Calculated properties

Compound, Symmetry, experiment, Functional, Result
pyrophanite (MnTiO3), R-3, -, DFT (r2SCAN), r²SCAN-calculated μ_0M_s 0.00 T
LaCoO3, R-3c, "density = 7280 kg/m³ (298 K, theoretical density from lattice constants)", r2SCAN+U, density ρ 7.32 g/cc
BaCuS4V, Ama2, -, DFT-PBE, net magnetic moment μ 0.0 μ_B/atom
Fe4Cr2O9, Cm, -, r2SCAN+U, maximum on-site magnetic moment 3.89 μ_B; net magnetization 0.00 T; energy of the lowest non-ferromagnetic order relative to the ferromagnetic state -153.7 meV per magnetic atom
CCl2N2S2, C2/m, -, r2SCAN+D4, volume 22 Å³/atom
α-Ta5Si3, I4/mcm, -, DFT-PBE, net magnetic moment μ 0.0 μ_B/atom
SrBe2(PO4)2, P-3, -, G0W0 with the Bethe-Salpeter equation (from r2SCAN), lowest direct exciton energy (G0W0+BSE) 8.58 eV; computed electron–hole binding energy counted in the optical gap E_opt 1.10 eV
CdSO4, Cmcm, "CdSO4 (orthorhombic, Pmn21): density = 4.69 g/cm³ (298 K)", DFT (r2SCAN), density ρ 4.39 g/cc; decomposition energy ΔEd (compound minus competing phases) -92 meV per atom; cohesion energy 4.10 eV/atom
F7PbTa, P2_1/m, -, DFT (r2SCAN), volume 14 Å³/atom
Ca3CTe, Pm-3m, -, hybrid DFT (HSE06), computed band gap Eg 0.0 eV
CsTaTe3, P6_3/mmc, -, HSEsol, computed band gap Eg 0.0 eV
Ag2MgSn, I4/mmm, -, DFT-PBE, computed band gap Eg 0.0 eV
BaClInO2, P-6m2, -, DFT (r2SCAN), volume 23 Å³/atom
Li4Si3Zn2, I-4, -, DFT (r2SCAN), net magnetic moment μ 0.0 μ_B/atom
Ga8ReV, Pm-3m, -, DFT (r2SCAN), net magnetic moment μ 0.0 μ_B/atom
GaRh3Se5, Pmn2_1, -, r2SCAN+rVV10, bulk modulus B0 126 GPa